Computed values

1. cesium selenide Cs₂Se₃ (No. 36): r²SCAN shear modulus (Hill average) 6.39 GPa, Young's modulus (Hill average) 16.30 GPa, Poisson's ratio (Hill average) 0.276, longitudinal speed of sound in a polycrystal 2.193 km/s, transverse speed of sound in a polycrystal 1.220 km/s
2. LaAs (F-43m): DFT-LDA shear modulus (Hill average) 2.01 GPa, Young's modulus (Hill average) 5.95 GPa, energy relative to the rocksalt structure 595.3 meV/atom
3. Al₂NP (No. 156): GGA-PBE (remark: doubtful) shear modulus (Hill average) 57.27 GPa, Young's modulus (Hill average) 146.6 GPa, elastic constant C11 180.2 GPa, elastic constant C12 74.83 GPa, elastic constant C13 62.78 GPa, elastic constant C33 243.4 GPa
4. Mg5S2Se3 (I-4m2): GGA-PBE shear modulus (Hill average) 17.56 GPa, Young's modulus (Hill average) 47.08 GPa, elastic constant C11 78.82 GPa, elastic constant C12 26.84 GPa, elastic constant C13 42.67 GPa